{"compound": "Cu2PbS4Zn", "space_group": "P-42m, No. 111", "method": "PET-OMAD-S (machine-learned potential)", "shear modulus (Hill average) [GPa]": 24.65, "Young's modulus (Hill average) [GPa]": 66.07, "elastic constant C11 [GPa]": 89.79, "elastic constant C12 [GPa]": 58.88, "elastic constant C13 [GPa]": 59.26, "elastic constant C33 [GPa]": 86.79}
{"compound": "Se4Sn3", "space_group": "C2/m, No. 12", "system": "(001) biaxial strain, ε = -1%", "method": "r2SCAN", "density of states within about 0.2 eV of the Fermi level [states/eV per atom]": 0.373, "energy relative to the unstrained cell [meV/atom]": 1.206, "mean in-plane stress, positive in tension [GPa]": -0.671}
{"compound": "Sr3Bi2Se6", "space_group": "R-3m", "system": "+1.2% uniaxial strain along [1-100]", "method": "r2SCAN+D3(BJ)", "mean electron effective mass [m_e]": 0.30}
{"compound": "Ag4In3Y2", "space_group": "P-3m1, No. 164", "method": "r2SCAN-L", "calculated band gap [eV]": 0.00}
{"compound": "ordered HgSn0.5Ge0.5P2", "space_group": "I-4, No. 82", "method": "QSGW", "calculated smallest direct gap [eV]": 0.707}
{"compound": "CuInSiTe4", "space_group": "I-4, No. 82", "method": "PBEsol+D3(BJ)", "lowest optical phonon at the zone centre (negative if imaginary) [cm⁻¹]": 55.02}
{"compound": "Cl7FeW", "space_group": "P1, No. 1", "method": "rev-vdW-DF2", "formation energy [eV/atom]": -0.90}
{"compound": "Cr3Ti2W", "space_group": "P4/mmm, No. 123", "method": "BEEF-vdW", "volume [Å³/atom]": 14.0}